Calculated properties

Within PBEsol, Zn2CdO3 in Cmc21 is found to have a θ_D from the mean sound velocity of 318.3 K.
Within SevenNet-0 (machine-learned potential), La4Cu2O in I4/mmm, no. 139 (remark: doubtful: it relaxed to a cell whose proportions differ from the given one's by over 8%) is found to have a frequency of the lowest Γ-point optical mode (negative values denote imaginary frequencies) of -119.2 1/cm.
Within r2SCAN, a neutral copper vacancy (13-fold site) in HfTi3Cu2 in P4mm, no. 99 (24-site supercell) is found to have an average outward displacement of the defect's nearest neighbors of -0.029 Å and a displacement d_max of the most displaced host atom of 0.094 Å.
The (100) surface plane of Mg2Cd3Te5 in Imm2, no. 44 (6.9 Å slab) was studied in r2SCAN, where its surface energy per unit area equals 0.34 J m-2.
A mercury dopant on an aluminum site in rhombohedral perovskite lanthanum aluminium oxide (1 in every 14 substituted) was studied in PBE0, where its net spin magnetization integrated over the cell equals 1 μ_B and its maximum spin magnetic moment on a single atom equals 0.254 μ_B.
Neutral arsenic on the phosphorus site (site 4 of 5) in In4Al2P5As in Cm, no. 8 (48-site supercell) was studied in vdW-DF2, where its calculated largest energy gap near the Fermi level equals 0.965 eV and its calculated ε(lowest unoccupied) − ε(highest occupied) equals 0.965 eV.
Within r2SCAN, neutral tellurium on the selenium site (site 2 of 2) in Hg2SeTe in R3m, no. 160 (32-site supercell, all Δμ = 0 relative to the elemental phases) is found to have a formation enthalpy of 0.10 eV.
Within v2-sregTM, MgSnGe2O7 in C2 is found to have a calculated largest energy gap near the Fermi level of 3.155 eV and a calculated ε(lowest unoccupied) − ε(highest occupied) of 3.155 eV.
Within LDA, a sheet of NbSe2Br2 in C2/m (2 layers) is found to have an electron affinity χ of 4.38 eV.
Within BEEF-vdW, neutral aluminum on the antimony site (site 2 of 2) in Ga5AlN3Sb3 in Cm, no. 8 (36-site supercell, all Δμ = 0 relative to the elemental phases) (remark: doubtful: it includes the strain energy of another functional's geometry) is found to have a formation enthalpy of 1.30 eV.
Within HSE06, the (001) surface plane of nickel diselenide in I41/amd, no. 141 (9.7 Å slab) is found to have a density of electronic states g(E) within roughly 0.2 eV on either side of the Fermi level of 0.449 states/eV per atom.
Within r2SCAN, a tin dopant on a titanium site in CuTi2Te4 in I41/amd, no. 141 (1 in every 8 substituted) is found to have a unit-cell edge length a of 8.092 Å, a c lattice constant of 11.42 Å, a mean distance between the dopant and its 6 nearest neighbours of 2.980 Å and a change in cell volume per atom of 1.851 %.
A neutral lithium interstitial defect in hexagonal gadolinium(III) hydride in P-3c1, no. 165 (24-site supercell) was studied in PBEsol+SOC, where its density of electronic states g(E) within roughly 0.4 eV on either side of the Fermi level equals 0.417 states/eV per atom, its net spin magnetization integrated over the cell equals 41.53 μ_B, its maximum spin magnetic moment on a single atom equals 6.732 μ_B and its maximum absolute site-resolved orbital moment m_orb equals 0.038 μ_B.
In2Ga2P3As in Fmm2, no. 42 was studied in HSE06, where its calculated largest energy gap near the Fermi level equals 1.437 eV and its calculated ε(lowest unoccupied) − ε(highest occupied) equals 1.437 eV.
Within SevenNet-0 (machine-learned potential), the (010) surface plane of alpha-HGaO2 (5.9 Å slab) is found to have a surface energy per unit area of 0.90 J m-2.
Within HSEsol, the (001) surface of GaO in P41212 (9.0 Å film) is found to have a work function φ of 5.32 eV.
Within r2SCAN, the (110) surface plane of TiMnIrSn in F-43m, no. 216 (8.7 Å slab) (remark: doubtful) is found to have a work function φ of 4.29 eV.
Within HLE16, the (010) surface plane of LaScNiS3 in P21/m, no. 11 (7.5 Å slab) is found to have an ionization potential of 5.27 eV.
Within HSE06+D3, a two-dimensional structure of MgCdI4 in P2/m, no. 10 (2-layer-thick film) is found to have an electron affinity χ of 3.80 eV.
BeHgS2 in Pna21, no. 33 was studied in MACE-MPA-0 (machine-learned potential), where its cell volume per atom equals 19.5 Å³/atom.
A neutral native scandium interstitial in scandium sesquiselenide in R-3, no. 148 (Sc-rich case, periodic cell with 40 atoms) was studied in r2SCAN, where its formation enthalpy equals -1.70 eV.
YRh2B2C in I4/mmm, no. 139 was studied in HISS+SOC, where its calculated band gap E_g equals 0.00 eV.
Within LDA, a lanthanum dopant on a molybdenum site in wolframite-type nickel(II) molybdate in P2/c, no. 13 (1 in every 4 substituted) (remark: not the ground state) is found to have a net spin magnetization integrated over the cell of 4.995 μ_B and a maximum spin magnetic moment on a single atom of 1.469 μ_B.
The (100) surface plane of Ti2Zn5Si in Pbam, no. 55 (8.2 Å slab) was studied in HSE06, where its calculated band gap E_g equals 0.00 eV.
Within HSE12s, the (110) surface plane of Sc2ZnN in Cmcm, no. 63 (9.3 Å slab) (remark: doubtful: it includes the strain energy of another functional's geometry) is found to have a surface energy per unit area of 1.82 J m-2.
Within r2SCAN, AgAl4InSe8 in P-42m, no. 111 is found to have a C33 of 44.49 GPa, a C44 of 17.20 GPa, an energy of mixing ΔE_mix (reference states: AgIn5Se8 and AgAl5Se8, both in space group P-42m) of 1.934 meV atom⁻¹, a Poisson's ratio ν_H in the Hill approximation of 0.294, a longitudinal sound speed in the polycrystalline material of 3.748 km/s and a transverse wave speed c_T in a polycrystalline solid of 2.024 km/s.
Within PBEsol, a lead dopant on a bismuth site in A15 Nb3Bi (1 in every 8 substituted) is found to have a density of electronic states g(E) within roughly 0.4 eV on either side of the Fermi level of 0.792 states/eV per atom.
Hf5CN4 in I4/mmm was studied in LDA, where its density of electronic states g(E) within roughly 0.2 eV on either side of the Fermi level equals 0.271 states/eV per atom.
Within r2SCAN, FeMo5Co in Amm2, no. 38 is found to have a cell volume per atom of 14.6 Å³/atom.
Within HSE06, neutral zinc on the sulfur site (site 1 of 3) in Zn2SSe in Pmm2, no. 25 (24-site supercell) (remark: doubtful) is found to have a net spin magnetization integrated over the cell of 0.250 μ_B and a maximum spin magnetic moment on a single atom of 0.034 μ_B.
Within PBEsol, a cadmium dopant on a scandium site in cubic scandium(III) nitride (1 in every 27 substituted) is found to have a substitutional energy of 6.42 eV.
Within LDA, a slab cut parallel to the (10-10) plane of Mn2AlO6 (approximately 8 Å thick, indexed in the ordered unit cell, with Zn on the outermost Mn sites) (remark: doubtful: the run may have ended in a false, metastable or unconverged electronic or spin state) is found to have a net magnetic moment μ of 0.00 Bohr magnetons per atom.